Relaxed structures from a DFT study of an As vacancy near the interface of HfO2 on GaAs(110)

They can include metastable forms and reference structures, such as a clean host or a free molecule. Learned potentials proposed many of the starting structures, and made any amorphous part.

A periodic cell (As47Ga48H4Hf39O78, charge -4, net moment 1 μB), relaxed in r2SCAN:
216
Lattice="11.3358 0 0 0 12.0234 0 -0.0142 0.5917 27.5038" pbc="T T T"
As 7.212 0.263 0.011
Ga 8.549 2.392 0.175
As 6.944 4.379 0.246
As 1.264 0.123 0.323
As 1.345 4.06 0.448
Ga 2.869 2.068 0.464
Ga 8.733 10.439 0.521
Ga 8.516 6.193 0.618
Ga 2.698 10.181 0.591
As 1.324 8.096 0.704
As 7.378 8.375 0.665
Ga 2.672 6.035 0.815
Ga 5.946 0.247 2.191
As 4.336 2.132 2.442
As 9.913 2.168 2.384
Ga 5.72 4.173 2.401
As 4.364 10.29 2.377
Ga 0.104 0.236 2.5
Ga 0.045 4.087 2.545
As 4.373 6.222 2.515
Ga 5.737 8.273 2.525
As 9.981 6.136 2.552
As 10.018 10.261 2.579
Ga 11.288 8.195 2.715
As 7.125 0.187 4.369
Ga 8.591 2.162 4.445
As 7.122 4.149 4.422
Ga 2.922 10.266 4.446
As 1.509 0.24 4.509
As 1.534 4.153 4.48
Ga 2.909 6.186 4.53
Ga 8.51 6.156 4.519
As 7.142 8.213 4.523
Ga 8.548 10.247 4.541
Ga 3.055 2.172 4.586
As 1.522 8.218 4.552
Ga 5.669 0.27 6.362
As 10.005 2.198 6.45
Ga 5.662 4.082 6.426
As 4.306 6.166 6.53
As 9.993 6.175 6.463
Ga 0.041 8.201 6.526
Ga 5.662 8.209 6.497
As 4.282 10.233 6.475
As 10.022 10.234 6.503
Ga 0.154 0.223 6.626
Ga 0.15 4.185 6.553
As 4.204 2.168 6.719
As 7.152 12.156 8.331
Ga 8.522 2.182 8.409
As 7.118 4.203 8.411
Ga 8.526 6.192 8.433
As 1.649 3.979 8.457
Ga 2.774 6.123 8.506
As 1.456 8.188 8.505
As 7.103 8.202 8.479
Ga 8.567 10.179 8.48
Ga 2.75 10.282 8.46
As 1.627 0.405 8.588
Ga 5.6 12.181 10.221
Ga 0.099 4.208 10.281
Ga 5.523 4.163 10.299
As 9.992 2.196 10.375
As 9.917 6.155 10.449
Ga 5.61 8.221 10.445
As 4.187 10.176 10.446
As 4.237 6.226 10.509
Ga 0.028 8.131 10.501
As 9.986 10.152 10.515
Ga 0.058 12.178 10.453
Ga 4.274 2.131 10.563
As 7.221 12.159 12.144
Ga 8.45 2.255 12.232
Ga 8.337 6.181 12.325
As 1.435 4.161 12.355
As 6.96 4.17 12.364
Ga 2.811 2.1 12.489
As 6.992 8.211 12.453
Ga 8.525 10.116 12.47
Ga 2.722 10.21 12.461
Ga 2.933 6.105 12.623
As 1.436 8.102 12.561
As 1.297 12.198 12.651
Ga 5.639 12.094 13.887
Ga 11.241 4.492 14.145
As 9.952 2.303 14.23
As 9.601 6.247 14.409
Ga 11.141 8.186 14.386
As 4.122 10.215 14.407
As 4.281 2.038 14.537
Ga 5.662 4.126 14.467
Ga 5.619 8.23 14.501
Ga 11.085 12.178 14.59
As 9.735 10.156 14.694
As 4.269 6.156 14.764
H 8.884 2.314 15.306
O 1.067 5.006 15.465
O 6.479 11.696 15.564
H 6.547 8.467 15.741
O 7 4.119 15.931
O 0.377 8.005 16.315
O 0.052 0.696 16.509
Hf 4.34 11.952 16.562
Hf 8.301 5.599 16.706
Hf 1.534 6.254 16.794
O 8.633 7.899 17.211
O 9.05 3.815 17.288
Hf 10.208 9.073 17.296
O 6.512 6.296 17.413
Hf 7.196 11.601 17.354
O 3.055 1.194 17.458
O 5.832 1.19 17.453
O 2.7 10.76 17.456
Hf 10.368 2.312 17.577
Hf 6.893 2.863 17.58
O 3.208 7.505 17.609
O 8.507 1.305 17.676
O 2.863 4.927 17.695
O 5.348 10.517 17.74
O 5.064 3.78 17.823
O 8.952 10.665 17.795
Hf 4.608 5.961 17.957
Hf 1.272 12.192 18.041
O 0.243 5.564 18.074
O 1.054 2.48 18.175
Hf 3.179 3.033 18.355
Hf 3.684 9.31 18.445
O 8.693 5.942 18.729
O 0.038 10.431 18.664
Hf 7.396 7.565 18.908
O 10.789 0.953 19.108
O 10.587 7.955 19.052
O 5.258 7.774 19.197
O 7.221 11.793 19.469
O 7.123 3.224 19.616
Hf 10.52 5.954 19.637
Hf 9.299 11.709 19.57
O 10.404 3.492 19.657
O 2.122 9.082 19.839
O 7.671 9.28 19.846
O 4.904 5.249 19.938
O 1.905 0.683 19.969
O 4.311 2.151 20.007
O 2.23 3.762 20.035
O 4.179 10.362 20.188
Hf 0.69 2.429 20.409
Hf 0.135 9.163 20.36
Hf 6.256 10.471 20.621
O 7.228 6.842 20.818
O 8.904 1.26 20.923
Hf 8.753 3.416 20.875
Hf 5.499 3.471 20.923
O 0.641 6.411 21.037
O 10.102 10.618 21.072
Hf 3.461 0.612 21.225
O 9.389 5.304 21.228
Hf 5.236 6.792 21.25
O 3.26 7.077 21.419
Hf 2.226 5.183 21.547
O 5.39 12.095 21.576
O 10.011 8.049 21.688
Hf 3.098 9.17 21.718
O 5.266 8.83 21.851
O 0.146 1.292 22.055
O 0.85 3.716 22.09
O 7.184 4.358 22.065
O 4.083 4.319 22.207
O 1.115 8.926 22.214
O 7.504 10.85 22.308
O 2.854 1.899 22.546
O 3.022 11.071 22.542
O 5.854 2.32 22.637
Hf 8.167 6.286 22.584
Hf 9.176 9.59 22.741
Hf 9.643 0.901 22.821
O 9.302 2.986 22.766
Hf 0.169 7.251 23.081
O 5.826 6.531 23.166
O 7.723 8.284 23.336
O 1.752 5.891 23.375
Hf 6.214 12.28 23.368
O 9.971 6.067 23.642
Hf 0.911 2.441 23.732
O 10.002 11.16 23.789
Hf 4.201 3.068 23.926
Hf 7.576 3.21 23.936
Hf 5.769 8.642 23.902
O 3.513 8.825 23.921
O 7.873 1.147 23.953
O 10.256 8.631 24.179
O 5.509 10.609 24.267
O 4.55 0.963 24.45
O 7.752 5.37 24.453
Hf 3.371 11.389 24.543
O 10.686 1.455 24.577
O 1.702 12.485 24.642
O 2.405 3.227 24.81
O 3.991 5.049 24.777
O 0.165 4.227 24.893
O 5.897 3.531 24.961
Hf 5.811 5.679 25.238
O 0.888 7.305 25.158
Hf 2.021 5.259 25.301
O 0.985 9.922 25.29
Hf 9.775 5.031 25.428
Hf 11.293 11.689 25.395
O 8.798 3.327 25.529
O 5.679 7.634 25.558
Hf 2.552 8.554 25.679
Hf 10.732 8.586 26.094
O 3.437 10.333 26.294
O 3.118 6.778 26.405
O 9.705 6.857 26.535
O 10.038 10.451 26.598
H 3.878 2.641 26.779
H 6.464 8.965 26.97

A periodic cell (As47Ga48H4Hf39O78, charge -3), relaxed in r2SCAN:
216
Lattice="11.3358 0 0 0 12.0234 0 -0.0142 0.5917 27.5038" pbc="T T T"
Ga 8.23 2.28 0.122
As 1.24 0.11 0.295
As 6.899 4.383 0.279
Ga 2.827 2.057 0.419
As 1.301 4.053 0.413
Ga 8.696 10.388 0.49
Ga 8.498 6.18 0.63
Ga 2.661 10.162 0.583
As 1.284 8.088 0.709
As 7.33 8.336 0.653
Ga 2.619 6.032 0.8
Ga 5.852 0.196 2.202
As 9.811 2.19 2.201
Ga 0.016 0.235 2.414
As 4.287 2.126 2.389
Ga 5.653 4.182 2.424
As 4.3 10.256 2.38
Ga 11.302 4.103 2.474
As 4.3 6.213 2.509
Ga 5.682 8.248 2.518
As 9.933 6.154 2.567
As 9.951 10.258 2.56
Ga 11.252 8.21 2.713
Ga 8.499 2.16 4.33
As 1.417 0.222 4.431
As 7.055 0.178 4.355
Ga 2.916 2.168 4.44
As 1.451 4.164 4.42
As 7.054 4.154 4.435
Ga 2.841 6.199 4.524
Ga 8.446 6.166 4.527
As 7.068 8.204 4.514
Ga 8.469 10.229 4.52
Ga 2.873 10.258 4.452
As 1.453 8.23 4.573
As 9.909 2.194 6.35
As 4.255 2.153 6.445
Ga 0.007 4.187 6.432
Ga 5.751 0.192 6.474
Ga 11.3 0.176 6.455
Ga 5.652 4.165 6.495
As 4.257 6.193 6.518
As 9.915 6.205 6.475
Ga 5.638 8.236 6.53
As 4.236 10.246 6.478
As 9.871 10.209 6.519
Ga 11.317 8.221 6.562
Ga 8.443 2.115 8.359
As 1.452 4.142 8.397
Ga 2.854 2.066 8.476
As 7.115 4.202 8.454
Ga 8.467 6.234 8.476
As 1.422 8.177 8.531
As 7.05 8.259 8.526
Ga 8.407 10.336 8.535
As 1.345 12.164 8.459
As 6.908 0.249 8.6
Ga 2.833 6.167 8.554
Ga 2.834 10.206 8.562
As 9.925 2.206 10.358
Ga 0.039 4.175 10.385
Ga 4.104 2.252 10.506
Ga 5.646 4.102 10.453
As 4.296 6.211 10.538
As 9.908 6.175 10.466
Ga -0.002 8.165 10.54
Ga 5.51 8.383 10.491
As 9.928 10.18 10.528
As 4.255 10.491 10.499
Ga 11.316 12.215 10.545
As 7.109 12.207 12.003
Ga 8.438 2.176 12.303
As 1.521 4.09 12.349
Ga 8.348 6.244 12.372
Ga 2.746 10.177 12.404
As 7.066 4.193 12.458
As 6.986 8.267 12.46
Ga 8.451 10.248 12.509
Ga 2.953 1.994 12.606
Ga 2.935 6.102 12.619
As 1.436 8.093 12.57
As 1.324 12.175 12.67
Ga 5.697 12.099 13.883
Ga 11.301 4.467 14.14
As 10.01 2.3 14.265
As 9.661 6.237 14.42
Ga 11.167 8.186 14.403
As 4.113 10.243 14.404
Ga 5.685 4.143 14.5
Ga 5.618 8.265 14.513
Ga 11.109 12.16 14.61
As 4.338 2.043 14.654
As 9.751 10.152 14.71
As 4.276 6.173 14.767
H 8.913 2.353 15.311
O 1.113 5.005 15.458
O 6.5 11.662 15.59
H 6.535 8.473 15.77
O 7.033 4.124 15.972
O 0.43 8.004 16.329
O 0.112 0.671 16.526
Hf 4.394 11.939 16.562
Hf 8.345 5.59 16.714
Hf 1.596 6.254 16.783
O 8.676 7.907 17.218
O 9.104 3.811 17.305
Hf 10.255 9.075 17.293
O 6.556 6.302 17.439
Hf 7.238 11.59 17.366
O 3.122 1.165 17.519
O 5.903 1.188 17.474
O 2.743 10.742 17.468
Hf 10.426 2.3 17.555
Hf 6.955 2.859 17.614
O 3.263 7.498 17.636
O 8.573 1.294 17.705
O 2.921 4.913 17.687
O 5.402 10.511 17.785
O 8.99 10.649 17.839
O 5.128 3.777 17.88
Hf 4.655 5.953 17.979
O 0.314 5.567 18.082
Hf 1.329 12.182 18.058
O 1.106 2.481 18.18
Hf 3.237 3.024 18.361
Hf 3.729 9.312 18.456
O 8.747 5.948 18.735
O 0.087 10.438 18.674
Hf 7.455 7.572 18.909
O 10.839 0.972 19.123
O 10.637 7.953 19.058
O 5.302 7.767 19.231
O 7.272 11.808 19.498
Hf 10.573 5.94 19.633
Hf 9.347 11.733 19.572
O 7.184 3.233 19.66
O 10.453 3.512 19.693
O 2.167 9.078 19.857
O 7.691 9.27 19.898
O 1.939 0.678 19.997
O 2.284 3.754 20.041
O 4.919 5.241 19.984
O 4.365 2.143 20.051
O 4.21 10.385 20.211
Hf 0.734 2.431 20.405
Hf 0.172 9.173 20.353
Hf 6.292 10.496 20.627
O 7.271 6.818 20.819
Hf 8.807 3.416 20.919
O 8.948 1.278 20.966
Hf 5.548 3.467 20.953
O 0.686 6.393 21.053
O 10.134 10.625 21.073
Hf 3.503 0.597 21.236
O 9.426 5.309 21.24
Hf 5.28 6.82 21.234
O 3.304 7.076 21.449
Hf 2.289 5.172 21.547
O 5.433 12.105 21.622
O 10.056 8.053 21.682
Hf 3.132 9.173 21.726
O 5.297 8.843 21.874
O 0.177 1.296 22.07
O 0.916 3.708 22.102
O 7.236 4.343 22.119
O 4.119 4.273 22.248
O 1.149 8.932 22.227
O 7.547 10.866 22.338
O 2.907 1.867 22.589
Hf 8.192 6.273 22.575
O 3.065 11.062 22.567
O 5.948 2.319 22.704
Hf 9.207 9.589 22.727
Hf 9.684 0.902 22.846
O 9.347 3.002 22.85
Hf 0.216 7.257 23.054
O 5.883 6.513 23.168
O 7.752 8.28 23.334
O 1.801 5.899 23.375
Hf 6.276 12.275 23.404
O 10.006 6.069 23.624
Hf 0.957 2.428 23.728
O 10.046 11.152 23.788
Hf 5.809 8.65 23.905
O 3.542 8.826 23.943
O 7.932 1.145 24.037
Hf 4.24 3.043 23.959
Hf 7.619 3.19 23.998
O 10.266 8.614 24.174
O 5.553 10.604 24.303
O 4.604 0.957 24.489
O 7.827 5.335 24.478
O 10.728 1.456 24.602
Hf 3.424 11.386 24.555
O 1.733 12.449 24.661
O 2.434 3.227 24.819
O 4.024 5.045 24.794
O 0.193 4.23 24.876
O 5.94 3.534 25.008
Hf 5.838 5.684 25.196
O 0.892 7.285 25.158
Hf 2.045 5.261 25.284
O 0.97 9.888 25.318
Hf 9.832 5.097 25.382
Hf 11.315 11.683 25.397
O 5.699 7.622 25.557
Hf 2.556 8.548 25.671
O 8.831 3.382 25.775
Hf 10.735 8.588 26.082
O 3.427 10.323 26.309
O 3.119 6.778 26.417
O 9.741 6.803 26.558
O 10.015 10.44 26.588
H 3.854 2.627 26.751
H 6.418 8.913 26.958
As 7.046 0.719 27.484

A periodic cell (As47Ga48H4Hf39O78, charge -2, net moment 1 μB), relaxed in r2SCAN:
216
Lattice="11.3358 0 0 0 12.0234 0 -0.0142 0.5917 27.5038" pbc="T T T"
Ga 8.219 2.277 0.124
As 1.236 0.107 0.299
As 6.891 4.378 0.286
Ga 2.819 2.054 0.431
As 1.296 4.048 0.42
Ga 8.689 10.382 0.491
Ga 8.492 6.174 0.632
Ga 2.656 10.159 0.584
As 1.279 8.085 0.713
As 7.324 8.33 0.656
Ga 2.612 6.029 0.802
Ga 5.842 0.192 2.215
As 9.804 2.184 2.208
Ga 0.009 0.23 2.413
As 4.28 2.122 2.406
Ga 5.646 4.178 2.43
As 4.295 10.249 2.385
Ga 11.296 4.096 2.475
As 4.294 6.209 2.513
Ga 5.679 8.242 2.52
As 9.93 6.147 2.571
As 9.945 10.253 2.564
Ga 11.246 8.205 2.714
Ga 8.493 2.155 4.331
As 1.412 0.213 4.432
As 7.05 0.173 4.372
As 7.049 4.147 4.443
As 1.447 4.157 4.423
Ga 2.867 10.249 4.449
Ga 2.906 2.16 4.452
Ga 2.837 6.194 4.523
Ga 8.445 6.157 4.529
As 7.069 8.195 4.514
Ga 8.464 10.222 4.521
As 1.446 8.222 4.577
Ga 11.292 0.169 6.444
As 9.902 2.187 6.355
Ga 0.008 4.176 6.429
Ga 5.735 0.182 6.481
As 4.251 2.146 6.469
Ga 5.649 4.161 6.498
As 4.258 6.188 6.516
As 9.914 6.192 6.482
Ga 5.642 8.228 6.524
As 4.234 10.234 6.475
As 9.868 10.201 6.52
Ga 11.315 8.212 6.563
Ga 8.448 2.12 8.367
As 1.46 4.137 8.401
Ga 2.804 2.032 8.471
As 7.107 4.195 8.466
Ga 2.847 6.162 8.549
Ga 8.47 6.229 8.481
As 1.428 8.165 8.53
As 7.056 8.253 8.52
Ga 8.417 10.32 8.539
As 1.331 12.13 8.455
As 6.92 0.242 8.603
Ga 2.843 10.187 8.554
As 9.93 2.206 10.359
Ga 0.033 4.178 10.37
Ga 4.16 2.238 10.469
Ga 5.678 4.136 10.498
As 4.304 6.22 10.538
As 9.916 6.18 10.464
Ga 0.013 8.162 10.537
Ga 5.538 8.387 10.487
As 9.936 10.173 10.526
As 4.264 10.487 10.488
Ga 11.309 12.211 10.533
As 7.118 12.216 11.986
Ga 8.446 2.184 12.303
As 1.536 4.137 12.322
Ga 8.374 6.265 12.376
Ga 2.764 10.175 12.393
As 7.099 4.213 12.472
As 7.002 8.279 12.462
Ga 8.471 10.256 12.505
Ga 2.875 2.047 12.649
Ga 2.967 6.134 12.627
As 1.443 8.102 12.568
As 1.33 12.169 12.645
Ga 5.709 12.055 13.868
Ga 11.326 4.469 14.145
As 10.027 2.314 14.235
As 9.686 6.24 14.42
Ga 11.182 8.194 14.409
As 4.112 10.238 14.4
Ga 5.707 4.179 14.498
Ga 5.634 8.272 14.515
As 4.376 2.058 14.57
Ga 11.118 12.188 14.617
As 9.775 10.17 14.698
As 4.289 6.188 14.768
H 8.981 2.381 15.33
O 1.149 5.021 15.444
O 6.499 11.662 15.578
H 6.549 8.489 15.769
O 7.036 4.134 15.963
O 0.432 8.014 16.328
O 0.102 0.7 16.523
Hf 4.394 11.929 16.563
Hf 8.347 5.607 16.721
Hf 1.589 6.257 16.798
O 8.678 7.907 17.215
O 9.09 3.821 17.309
Hf 10.258 9.08 17.301
O 5.892 1.2 17.445
O 6.553 6.308 17.435
Hf 7.243 11.607 17.361
O 3.113 1.195 17.454
O 2.75 10.757 17.471
Hf 10.417 2.32 17.594
Hf 6.949 2.872 17.61
O 3.256 7.5 17.636
O 8.563 1.306 17.699
O 2.912 4.92 17.703
O 5.395 10.521 17.77
O 8.988 10.657 17.828
O 5.117 3.783 17.858
Hf 4.653 5.955 17.986
Hf 1.326 12.196 18.047
O 0.281 5.554 18.062
O 1.105 2.48 18.189
Hf 3.232 3.026 18.368
Hf 3.727 9.312 18.461
O 8.74 5.957 18.738
O 0.088 10.438 18.667
Hf 7.448 7.579 18.914
O 10.836 0.961 19.127
O 10.644 7.953 19.054
O 5.299 7.772 19.228
O 7.263 11.807 19.486
Hf 10.569 5.945 19.634
Hf 9.341 11.725 19.578
O 7.177 3.234 19.656
O 10.445 3.492 19.681
O 2.168 9.082 19.856
O 7.7 9.278 19.894
O 1.952 0.684 19.98
O 4.366 2.144 20.04
O 2.279 3.753 20.048
O 4.927 5.239 19.978
O 4.216 10.382 20.21
Hf 0.735 2.424 20.416
Hf 0.174 9.175 20.356
Hf 6.294 10.495 20.634
O 7.268 6.824 20.82
Hf 8.8 3.41 20.92
O 8.942 1.271 20.965
Hf 5.547 3.465 20.958
O 0.685 6.391 21.047
O 10.136 10.622 21.074
Hf 3.506 0.596 21.236
O 9.425 5.302 21.233
Hf 5.277 6.813 21.243
O 3.302 7.074 21.447
Hf 2.283 5.171 21.552
O 5.435 12.108 21.62
O 10.056 8.049 21.679
Hf 3.134 9.171 21.73
O 5.298 8.839 21.875
O 0.176 1.289 22.073
O 0.906 3.705 22.105
O 7.234 4.342 22.117
O 4.12 4.279 22.245
O 1.15 8.929 22.226
O 7.547 10.866 22.337
O 2.904 1.87 22.582
Hf 8.191 6.27 22.575
O 3.064 11.064 22.564
O 5.945 2.319 22.704
Hf 9.206 9.585 22.729
Hf 9.68 0.897 22.849
O 9.341 2.997 22.848
Hf 0.213 7.255 23.057
O 5.881 6.51 23.171
O 7.751 8.277 23.334
O 1.796 5.897 23.378
Hf 6.272 12.275 23.407
O 10.004 6.063 23.621
Hf 0.953 2.425 23.734
O 10.043 11.148 23.79
Hf 5.808 8.649 23.908
O 3.538 8.826 23.943
O 7.928 1.142 24.041
Hf 4.236 3.044 23.958
Hf 7.617 3.188 24.004
O 10.264 8.609 24.175
O 5.55 10.603 24.303
O 4.598 0.957 24.488
O 7.824 5.332 24.48
O 10.722 1.453 24.603
Hf 3.42 11.384 24.556
O 1.729 12.447 24.661
O 2.433 3.223 24.823
O 4.02 5.044 24.793
O 0.19 4.227 24.881
O 5.935 3.532 25.009
Hf 5.834 5.682 25.2
O 0.888 7.281 25.161
Hf 2.041 5.258 25.288
O 0.965 9.883 25.322
Hf 9.829 5.095 25.383
Hf 11.31 11.679 25.399
O 5.694 7.621 25.559
Hf 2.553 8.544 25.672
O 8.826 3.381 25.781
Hf 10.73 8.584 26.084
O 3.421 10.321 26.311
O 3.114 6.775 26.421
O 9.736 6.799 26.562
O 10.008 10.437 26.591
H 3.855 2.627 26.772
H 6.41 8.904 26.964
As 7.035 0.715 27.498

A periodic cell (As47Ga48H4Hf39O78, charge -2, net moment 1 μB), relaxed in r2SCAN:
216
Lattice="11.3358 0 0 0 12.0234 0 -0.0142 0.5917 27.5038" pbc="T T T"
Ga 8.232 2.272 0.115
As 1.267 0.099 0.311
As 6.906 4.373 0.286
Ga 2.855 2.046 0.446
As 1.342 4.04 0.438
Ga 8.71 10.372 0.497
Ga 8.52 6.156 0.646
Ga 2.683 10.149 0.589
As 1.305 8.077 0.714
As 7.354 8.312 0.67
Ga 2.647 6.027 0.809
Ga 5.866 0.171 2.198
As 9.835 2.168 2.206
Ga 0.037 0.214 2.424
As 4.313 2.101 2.428
Ga 5.678 4.159 2.44
As 4.327 10.221 2.393
Ga 0 4.072 2.491
As 4.328 6.192 2.528
Ga 5.727 8.218 2.546
As 9.968 6.121 2.577
As 9.981 10.23 2.563
Ga 11.276 8.18 2.713
As 7.116 0.138 4.326
Ga 8.543 2.141 4.336
As 7.092 4.124 4.447
Ga 2.872 10.212 4.441
As 1.436 0.19 4.452
Ga 2.933 2.132 4.481
As 1.478 4.125 4.453
Ga 2.869 6.16 4.538
As 7.13 8.159 4.542
Ga 8.525 10.193 4.532
Ga 8.512 6.104 4.553
As 1.461 8.178 4.585
Ga 5.721 0.156 6.34
As 9.936 2.158 6.385
Ga 0.059 0.185 6.526
As 4.304 2.13 6.482
Ga 0.127 4.088 6.528
Ga 5.711 4.123 6.506
As 4.274 6.139 6.538
As 9.951 6.085 6.536
Ga 5.651 8.174 6.514
As 4.249 10.19 6.46
As 9.951 10.19 6.527
Ga 11.305 8.139 6.562
Ga 8.453 2.189 8.379
As 7.073 12.169 8.368
As 1.495 0.22 8.537
As 1.636 3.978 8.505
Ga 8.424 6.08 8.505
As 1.394 8.116 8.526
As 7.084 8.165 8.499
Ga 2.757 10.151 8.471
Ga 8.504 10.178 8.528
As 6.937 4.102 8.611
Ga 2.824 6.117 8.569
Ga 3.412 1.926 8.826
Ga 5.235 0.353 10.068
As 9.942 2.201 10.352
Ga 0.085 4.175 10.38
As 9.899 6.138 10.463
Ga 11.319 8.138 10.546
Ga 5.611 8.209 10.474
As 4.151 10.178 10.462
As 9.968 10.195 10.526
Ga 0.044 12.232 10.548
Ga 5.055 3.808 10.617
As 4.232 6.189 10.57
As 7.038 12.247 12.009
Ga 8.376 2.263 12.225
Ga 8.295 6.176 12.335
Ga 3.236 2.302 12.35
As 1.499 4.165 12.372
As 6.891 4.173 12.378
Ga 8.445 10.214 12.448
As 6.99 8.243 12.472
Ga 2.688 10.265 12.474
As 1.477 0.359 12.582
Ga 2.886 6.182 12.642
As 1.401 8.164 12.581
Ga 5.644 12.149 13.911
Ga 11.259 4.466 14.145
As 9.941 2.304 14.176
As 9.612 6.234 14.389
Ga 11.096 8.209 14.383
As 4.115 10.26 14.406
Ga 5.689 4.159 14.523
Ga 5.595 8.266 14.519
Ga 11.184 12.251 14.537
As 4.306 2.098 14.616
As 9.766 10.253 14.654
As 4.252 6.189 14.773
H 8.934 2.285 15.311
O 1.039 4.987 15.499
O 6.516 11.703 15.556
H 6.536 8.501 15.749
O 7.028 4.155 15.973
O 0.379 8.018 16.293
O 0.097 0.757 16.496
Hf 4.369 11.97 16.57
Hf 8.332 5.623 16.713
Hf 1.567 6.265 16.781
O 8.661 7.939 17.205
O 9.101 3.844 17.289
Hf 10.242 9.103 17.293
Hf 7.226 11.625 17.349
O 6.539 6.332 17.433
O 3.098 1.211 17.488
O 5.878 1.214 17.454
O 2.73 10.781 17.464
Hf 10.408 2.338 17.59
Hf 6.937 2.886 17.61
O 3.239 7.526 17.633
O 8.548 1.329 17.705
O 2.905 4.938 17.68
O 5.381 10.541 17.747
O 8.975 10.682 17.818
O 5.111 3.803 17.868
Hf 4.638 5.981 17.978
Hf 1.303 12.224 18.041
O 0.312 5.603 18.111
O 1.092 2.503 18.197
Hf 3.222 3.054 18.367
Hf 3.713 9.338 18.451
O 8.737 5.982 18.728
O 0.077 10.461 18.655
Hf 7.439 7.598 18.907
O 10.822 0.977 19.12
O 10.624 7.99 19.05
O 5.288 7.794 19.226
O 7.248 11.823 19.481
Hf 10.556 5.985 19.645
Hf 9.321 11.745 19.574
O 7.172 3.255 19.653
O 10.434 3.509 19.682
O 2.158 9.108 19.853
O 7.693 9.298 19.888
O 1.934 0.697 19.983
O 4.357 2.162 20.044
O 2.273 3.775 20.046
O 4.911 5.261 19.977
O 4.211 10.402 20.202
Hf 0.727 2.445 20.414
Hf 0.165 9.206 20.352
Hf 6.287 10.511 20.634
O 7.261 6.842 20.816
Hf 8.794 3.425 20.918
O 8.932 1.287 20.967
Hf 5.538 3.485 20.953
O 0.677 6.41 21.061
O 10.127 10.646 21.071
Hf 3.497 0.612 21.229
O 9.414 5.319 21.233
Hf 5.27 6.835 21.236
O 3.295 7.094 21.447
Hf 2.279 5.189 21.552
O 5.427 12.123 21.619
O 10.053 8.069 21.675
Hf 3.126 9.19 21.724
O 5.292 8.858 21.872
O 0.171 1.306 22.072
O 0.906 3.72 22.108
O 7.227 4.358 22.116
O 4.112 4.29 22.244
O 1.142 8.95 22.223
O 7.545 10.881 22.335
O 2.899 1.882 22.584
Hf 8.182 6.285 22.573
O 3.062 11.078 22.563
O 5.941 2.334 22.701
Hf 9.204 9.6 22.73
Hf 9.678 0.912 22.849
O 9.338 3.012 22.848
Hf 0.214 7.271 23.056
O 5.875 6.527 23.168
O 7.748 8.292 23.331
O 1.796 5.91 23.381
Hf 6.269 12.29 23.403
O 10 6.08 23.617
Hf 0.955 2.435 23.733
O 10.045 11.161 23.791
Hf 5.804 8.662 23.906
O 3.538 8.84 23.94
O 7.925 1.156 24.038
Hf 4.234 3.054 23.956
Hf 7.611 3.2 23.997
O 10.262 8.622 24.179
O 5.55 10.616 24.299
O 4.597 0.968 24.487
O 7.818 5.346 24.476
O 10.726 1.463 24.606
Hf 3.422 11.392 24.554
O 1.731 12.456 24.662
O 2.433 3.23 24.829
O 4.019 5.054 24.788
O 0.19 4.242 24.888
O 5.933 3.544 25.009
Hf 5.831 5.695 25.197
O 0.894 7.293 25.163
Hf 2.043 5.266 25.29
O 0.973 9.892 25.325
Hf 9.823 5.106 25.373
Hf 11.316 11.687 25.398
O 5.695 7.635 25.559
Hf 2.563 8.55 25.672
O 8.825 3.388 25.774
Hf 10.742 8.588 26.084
O 3.434 10.325 26.31
O 3.125 6.779 26.42
O 9.752 6.796 26.566
O 10.023 10.441 26.596
H 3.884 2.618 26.781
H 6.43 8.871 26.985
As 7.058 0.701 27.488
